DFT results

Crystal; Symmetry; Case; Functional; Result
hexagonal close-packed Tc; -; +2.4% uniaxial strain along [1-100], other dimensions held; DFT (PBEsol); "N(E) within ~0.2 eV of E_F 1.032 states/eV per atom; ⟨v_F⟩ 4.868 10⁵ m/s; σ (uniaxial, tension positive) 11.59 GPa"
AlGaSb₂; R3m; -; PET-MAD-S 1.6 (machine-learned potential); volume 29.2 Å³ per atom